First-principles data

1L-SnS (SnS-type), uniform polarization reversal at fixed lattice, s is the path length over all atoms | r²SCAN+rVV10 (remark: not checked against measurements) | off-centre displacement of the metal atoms along the armchair axis at s = 0.14 Å 0.35 Å | off-centre displacement of the metal atoms along the armchair axis at s = 0.3 Å 0.23 Å | off-centre displacement of the metal atoms along the armchair axis at s = 0.46 Å 0.12 Å | off-centre displacement of the metal atoms along the armchair axis at s = 0.59 Å 0.05 Å | off-centre displacement of the metal atoms along the armchair axis at s = 0.75 Å 0.00 Å